Formula  Space group  System  Method  Result  lab value
Ba₃P₂Se₄O₄  P-1  -  r²SCAN  theoretical density 4.72 g/cm^3; energy above the convex hull of competing phases -1 meV/atom; cohesive energy per atom 4.87 eV/atom  -
InRbBr₂  R-3m  -  r²SCAN+rVV10  theoretical density 3.95 g/cm^3; energy above the convex hull of competing phases 61 meV/atom; cohesive energy per atom 2.92 eV/atom  -
AlCo₄Fe  P3m1  -  r²SCAN  theoretical density 7.76 g/cm^3; energy above the convex hull of competing phases 37 meV/atom; cohesive energy per atom 4.75 eV/atom; total density of states (TDOS) at E_F 0.63 per eV per atom  -
Al₂NiHo  Cmcm  -  r²SCAN  theoretical density 6.63 g/cm^3; total density of states (TDOS) at E_F 0.388 per eV per atom  -
BaSiO3  P21/c  -  r²SCAN  theoretical density 4.59 g/cm^3; energy above the convex hull of competing phases 25 meV/atom; cohesive energy per atom 6.26 eV/atom  BaSiO3 (P212121): density = 4.4 g/cm³
AlLiSi  F-43m  -  r²SCAN  theoretical density 1.99 g/cm^3; energy above the convex hull of competing phases -102 meV/atom; cohesive energy per atom 3.54 eV/atom  -
NbCoSn  F-43m  -  r²SCAN  theoretical density 8.62 g/cm^3; energy above the convex hull of competing phases -157 meV/atom; cohesive energy per atom 5.11 eV/atom  density = 8.54 g/cm³ (MgAgAs type, X-ray density)
C14 NbCo2  P63/mmc  -  r²SCAN  theoretical density 8.91 g/cm^3; energy above the convex hull of competing phases 17 meV/atom; cohesive energy per atom 5.36 eV/atom; total density of states (TDOS) at E_F 1.17 per eV per atom  -
Mn₅SiB₂  I4/mcm  -  r²SCAN  theoretical density 6.64 g/cm^3; energy above the convex hull of competing phases 28 meV/atom; cohesive energy per atom 4.50 eV/atom; total density of states (TDOS) at E_F 0.52 per eV per atom  -
AlCuTeSe  I2₁2₁2₁  -  r²SCAN+rVV10  theoretical density 5.11 g/cm^3; energy above the convex hull of competing phases 26 meV/atom; cohesive energy per atom 3.80 eV/atom  -
GaPt₆Nb  P4/mmm  -  r²SCAN  theoretical density 18.05 g/cm^3; cohesive energy per atom 6.02 eV/atom; total density of states (TDOS) at E_F 0.261 per eV per atom  -
aluminum iodate (Al(IO₃)₃)  P6₃  -  r²SCAN  theoretical density 4.95 g/cm^3; energy above the convex hull of competing phases -48 meV/atom; cohesive energy per atom 3.40 eV/atom  -
Cr₂Sc₄O₉  P-3c1  -  r²SCAN+U  theoretical density 4.29 g/cm^3  -
alpha-Sr₂CuB₂O₆  -  -  r²SCAN+U  theoretical density 4.36 g/cm^3; energy above the convex hull of competing phases -10 meV/atom  -
FeMnGe  P-3m1  -  r²SCAN  theoretical density 7.74 g/cm^3; energy above the convex hull of competing phases 97 meV/atom; cohesive energy per atom 3.98 eV/atom; total density of states (TDOS) at E_F 0.57 per eV per atom  -
bixbyite scandium oxide  -  ISPIN = 1  r²SCAN  theoretical density 3.85 g/cm^3; cohesive energy per atom 7.17 eV/atom  Sc2O3 (Ia-3): density = 3.864 g/cm³ (powder, given as specific gravity), cohesive energy = 7.07 eV per atom (heats of formation)
FeB-type hafnium monosilicide  Pnma  -  PBEsol  theoretical density 10.28 g/cm^3; energy above the convex hull of competing phases -78 meV/atom; total density of states (TDOS) at E_F 0.20 per eV per atom  density = 10.27 g/cm³ (FeB type)
Fe₂Lu₃Si₃  Cmcm  -  r²SCAN  theoretical density 8.59 g/cm^3; energy above the convex hull of competing phases 7 meV/atom; cohesive energy per atom 5.19 eV/atom; total density of states (TDOS) at E_F 0.33 per eV per atom  -
ZrMoO4  Cmmm  -  r²SCAN  theoretical density 5.71 g/cm^3; energy above the convex hull of competing phases 136 meV/atom; cohesive energy per atom 6.57 eV/atom; total density of states (TDOS) at E_F 0.19 per eV per atom  -
FeNa₂RbO₃  Pnma  -  r²SCAN+U  theoretical density 3.67 g/cm^3; energy above the convex hull of competing phases -11 meV/atom  -
cubic Laves phase Ru₂La  -  -  PBEsol  theoretical density 10.32 g/cm^3; energy above the convex hull of competing phases 52 meV/atom; total density of states (TDOS) at E_F 1.27 per eV per atom  -
barium pernitride (BaN₂)  C2/c  -  r²SCAN  theoretical density 4.93 g/cm^3; energy above the convex hull of competing phases -237 meV/atom; cohesive energy per atom 4.54 eV/atom; total density of states (TDOS) at E_F 0.21 per eV per atom  -
sulfur (S)  R-3  -  r²SCAN+rVV10  theoretical density 2.31 g/cm^3; energy above the convex hull of competing phases 39 meV/atom; cohesive energy per atom 3.01 eV/atom  density = 2.14 g/cm³ (epsilon rhombohedral (S6 rings)); S (Fddd): cohesive energy = 277 kJ/mol (sublimation energy)
anti-CdI2-type dititanium oxide  -  -  r²SCAN  theoretical density 5.11 g/cm^3; energy above the convex hull of competing phases 6 meV/atom; cohesive energy per atom 6.05 eV/atom; total density of states (TDOS) at E_F 0.31 per eV per atom  density = 5 g/cm³ (hexagonal, X-ray density)
OsTh₃C₃  P4/mmm  -  r²SCAN  theoretical density 11.64 g/cm^3; energy above the convex hull of competing phases 60 meV/atom; cohesive energy per atom 7.30 eV/atom; total density of states (TDOS) at E_F 0.56 per eV per atom  -
Ca₂BaO₃  P-3m1  -  r²SCAN  theoretical density 4.58 g/cm^3; energy above the convex hull of competing phases 88 meV/atom; cohesive energy per atom 5.43 eV/atom  -
ZnSnAs2  R-3m  -  r²SCAN  theoretical density 6.70 g/cm^3; cohesive energy per atom 2.60 eV/atom; total density of states (TDOS) at E_F 0.549 per eV per atom  ZnSnAs2 (I-42d): density = 5.53 g/cm³ (298 K, pycnometry)
PbAl₂O₇B₂  R32  -  r²SCAN  theoretical density 3.86 g/cm^3; energy above the convex hull of competing phases 48 meV/atom; cohesive energy per atom 6.19 eV/atom  -
CdMgSi₂P₄  I-4  -  r²SCAN  theoretical density 3.13 g/cm^3; energy above the convex hull of competing phases -2 meV/atom; cohesive energy per atom 3.62 eV/atom  -
Y2CuGe4  Amm2  -  r²SCAN  theoretical density 6.42 g/cm^3; energy above the convex hull of competing phases 22 meV/atom; total density of states (TDOS) at E_F 0.27 per eV per atom  -
Pb₃Sr₂O₈  C2/m  -  r²SCAN  theoretical density 7.20 g/cm^3; energy above the convex hull of competing phases -2 meV/atom; cohesive energy per atom 4.39 eV/atom  -
BaCa2As2  P-3m1  -  r²SCAN+rVV10  theoretical density 3.75 g/cm^3; energy above the convex hull of competing phases -34 meV/atom; cohesive energy per atom 3.97 eV/atom  -